Computed values

[r²SCAN+rVV10] clean (110) surface of molybdenum, surface Mo atom (bonded to H and 10 Mo, and to Si of the adsorbate; level with the adsorbate-free surface's top heavy atom) beside reacted Si(nPr)(OMe)3 (split into C5H13O2Si (on Mo) and CH3O (on Mo)), surface concentration Γ = 0.65 nm⁻² (remark: other products may be lower): Mo-H bond distance = 2.12 angstrom, length of the shortest molybdenum–molybdenum bond = 2.62 angstrom, d_max(Mo–Mo) = 3.23 angstrom, interatomic distance of the Mo-Si bond (substrate to adsorbate) = 2.75 angstrom